Simulation summary

[GGA-PBEsol] V2CuO6 (P-1, triclinic), (1 0 0) surface, 3.5 Å thin film: maximum site-projected spin moment = 0.545 μB
[MACE-MPA-0 (machine-learned potential)] Ni2CoMn (F-43m, cubic), (1 1 0) surface, 5.9 Å thin film: surface energy per unit area = 1.87 J m-2
[GGA-PBEsol] Ti2CO (R-3m, rhombohedral), neutral V_Ti center, 28-atom supercell, referenced to the pure elements: energy of formation = 3.44 eV
[PBE+D3(BJ)] SbVS4 (P2/m, monoclinic), freestanding sheet, 2 monolayers (remark: doubtful): average DOS within approximately ±0.2 eV of the Fermi level = 0.334 states/eV per atom